NaMoO2 (R-3m) / r2SCAN / E$_f$ -1.82 eV atom⁻¹
monoclinic YSbSe$_4$ (P2$_1$/m) / r2SCAN+rVV10 / E$_f$ -1.02 eV atom⁻¹